A (001) film of CrAl12 (about 8 Å thick, with Ga for the outermost Al) was studied in DFT-PBEsol (remark: doubtful), where its net magnetic moment equals 0.1 μB per atom.
Within DFT-HSE06, a (100)-oriented film of Rh₆CoPt₂ intermetallic (slab thickness of about 11 Å, indexed in the ordered cell, Rh atoms nearest the surface replaced with Ir) (remark: doubtful: the cells may be in different spin or electronic states, so their differences needn't come from the stated change) is found to have a net magnetic moment of 1.1 μB per atom.
A sheet of Mg2MnI6 (P-31m) (2 layers) was studied in DFT (LDA), where its net magnetic moment equals 0.6 μB per atom.
A (112̄0)-oriented surface of indium chromium oxide (InCrO₂) (R3̄m) (9.0 Å thin film) was studied in DFT-PBEsol, where its net magnetic moment equals 0.7 μB per atom.